At the vdW-DF-C09 level, tetragonal FH$_2$Y in P4/mmm, No. 123 shows a formation energy of -1.65 eV per atom.
According to GLLB-SC, a freestanding sheet of In$_6$SSe$_5$ has a mean electron effective mass of 0.22 electron masses.
According to PET-OMAD-S (machine-learned potential), Ti2SiGe in Pmmm (-1% biaxial strain in the (001) plane) has a volume of 14.7 Å³ per atom.
At the non-SCC DFTB (tight binding) level, hexagonal silicon(IV) oxide in P6$_2$22, No. 180 ((11$\bar{2}$0)-plane biaxial strain: -0.8%) shows an energy relative to the unstrained cell of 1.123 meV/atom and a mean in-plane stress, positive in tension of -1.728 GPa.
According to PET-OMat-S (machine-learned potential), CdZnTe2 in P-4m2 (on the lattice of HgZnTe2) has a shear modulus (Hill average) of 16.96 GPa, a Young's modulus (Hill average) of 44.11 GPa, an elastic constant C11 of 62.40 GPa, an elastic constant C12 of 17.00 GPa, an elastic constant C13 of 30.10 GPa and an elastic constant C33 of 51.71 GPa.
At the rev-vdW-DF2 level, PbGeAs2 in R3m shows a volume of 30.8 Å³ per atom.
At the PBE+U level, trigonal CdF$_6$LiV in P$\bar{3}$1c, No. 163 shows a calculated gap between filled and empty bands at the mesh's k-points, which can be wider than the band gap (0 if under 0.1 eV) of 2.61 eV.
According to r2SCAN meta-GGA, monoclinic C$_2$HfTa in Cm, No. 8 ((001)-plane biaxial strain: -2%) has a density of states within about 0.4 eV of the Fermi level of 0.236 states/eV per atom and a mean in-plane stress, positive in tension of -14.90 GPa.
According to r²SCAN+rVV10, hexagonal Co$_6$MoNb in P$\bar{6}$m2, No. 187 (ε_[11$\bar{2}$0] = -3.6%, uniaxial) has a net magnetic moment of 0.37 μB per atom.
At the DFT-LDA level, rhombohedral AgIn$_2$ in R3m, No. 160 (+1.5% strain along the [11$\bar{2}$0] axis, no transverse cell relaxation) shows a density of states within about 0.2 eV of the Fermi level of 0.396 states/eV per atom and a uniaxial stress, positive in tension of 0.958 GPa.
At the HSE06 hybrid DFT level, hexagonal gallium monophosphide in P6$_3$/mmc, No. 194 (1.5 GPa) shows a calculated smallest direct gap of 1.227 eV. In experiments on GaP (F-43m) at ambient pressure, the smallest direct gap is 2.78 eV (298 K, at zone centre).
According to DFT (PBEsol), wurtzite boron monoarsenide ((0001) plane strained biaxially by +2.4%, remaining dimensions unchanged) has a calculated smallest direct gap of 1.591 eV. When unstrained BAs (F-43m) is measured, the smallest direct gap is 4.12 eV (298 K, ellipsometry).
According to DFT (PBE), orthorhombic HfMoTi in Pnma, No. 62 (10 GPa) has a calculated band gap of 0.00 eV.
At the r2SCAN meta-GGA level, InHF2 in P4/mmm shows a hole mass (harmonic mean over directions) of 0.598 m_e.
According to DFT (PBEsol), LiMo2O4 in Fd-3m has a volume of 10.2 Å³ per atom.
At the PET-OMat-S+D3(BJ) (machine-learned potential) level, InTe in C2/m shows a lowest optical phonon at the zone centre (negative if imaginary) of 44.21 cm⁻¹.
At the DFT (PBE) level, rhombohedral GeSi$_4$ in R$\bar{3}$m, No. 166 (ε_[1$\bar{1}$00] = +0.75%, uniaxial) shows an energy relative to the unstrained cell of 0.565 meV/atom and a uniaxial stress, positive in tension of 1.185 GPa.
At the MACE-MPA-0 (machine-learned potential) level, trigonal C$_4$Ge$_2$Pb$_5$Sn in P3m1, No. 156 (2 GPa) shows a volume of 21.3 Å³ per atom.
According to DFT (PBEsol), wurtzite silver monoiodide has a shear modulus (Hill average) of 6.38 GPa, a Young's modulus (Hill average) of 18.03 GPa, an elastic constant C11 of 42.93 GPa, an elastic constant C12 of 31.00 GPa and an elastic constant C13 of 28.03 GPa. Experiment gives AgI (P63mc) a shear modulus of 4.39 GPa (wurtzite, 298 K, Hill average of measured single-crystal constants, ultrasonic pulse), a Young's modulus of 12 GPa (β), a C11 of 29.3 GPa (β, single crystal, 298 K, constant electric field), a C12 of 21.3 GPa (β, single crystal, 298 K, constant electric field) and a C13 of 19.6 GPa (β, single crystal, 298 K, constant electric field).
According to PBE0, trigonal CdHgSTe in P3m1, No. 156 (remark: doubtful: the run may have ended in a false, metastable or unconverged electronic or spin state) has a calculated band gap of 0.67 eV.
According to PBEsol+D3(BJ), orthorhombic As$_6$Ga$_8$PSb in Pmm2, No. 25 ((001)-plane biaxial strain: -2%) has a hole mass (harmonic mean over directions) of 0.080 m_e.
At the r2SCAN meta-GGA level, orthorhombic BST 50/50 in Pmm2, No. 25 (3 GPa) shows a volume of 12.2 Å³ per atom.
According to DFT (PBEsol), LaGaO3 in Imma (-0.75% biaxial strain in the (010) plane) has a longest distance from La to its first shell of neighbours of 2.496 Å and a strain normal to the (010) plane of 0.728 %.
According to DFT (PBE), tetragonal Cu$_2$NiZn in P4/mmm, No. 123 (+3% strain along the [001] axis, no transverse cell relaxation) has a lowest optical phonon at the zone centre (negative if imaginary) of 145.6 cm⁻¹.
At the PBE+D3(BJ) level, trigonal S$_2$Se$_6$Sn$_3$Zr in P3m1, No. 156 shows a density of 5.543 g/cm³, a mean distance to the nearest neighbour of 2.673 Å, a lattice constant a of 3.778 Å, a lattice constant c of 23.88 Å and a mean distance from the Zr site to its 6 nearest neighbours of 2.641 Å.
According to LAK, tetragonal ClPb$_2$Sb in P4/mmm, No. 123 (remark: doubtful) has a mean Fermi velocity of 6.142 10⁵ m/s.
According to r2SCAN meta-GGA, trigonal Cd$_5$Te$_6$Zn in P31m, No. 157 has a mean electron effective mass of 0.10 electron masses.
According to r2SCAN meta-GGA, scacchite (manganous chloride) in R$\bar{3}$m, No. 166 (remark: not the ground state) has a largest spin moment on one atom of 4.429 μB.
At the DFT (PBEsol) level, Sr2ZrNbO6 in Pmm2 (at 6 GPa) shows a lattice constant a of 4.030 Å, a lattice constant b of 8.078 Å, a lattice constant c of 4.031 Å, a density of 5.762 g/cm³, a mean distance to the nearest neighbour of 2.165 Å and a mean distance from the Nb site to its 6 nearest neighbours of 2.003 Å.
According to PBE+D3(BJ), monoclinic Hf$_2$Se$_5$Te$_3$Zr$_2$ in Pm, No. 6 ((100) plane strained biaxially by +2.4%, remaining dimensions unchanged) has a mean distance to the nearest neighbour of 2.729 Å, a shortest distance from Zr to its first shell of neighbours of 2.677 Å and a longest distance from Zr to its first shell of neighbours of 2.927 Å.
At the r2SCAN meta-GGA level, monoclinic Ag$_3$Sn$_2$Zn$_3$ in Pm, No. 6 ((010)-plane biaxial strain: +0.5%) shows a volume of 19.0 Å³ per atom.
According to DFT (PBEsol), Fe6PtCu in P4/mmm (on the lattice of Fe6PtAu) has a net magnetic moment of 2.02 μB per atom.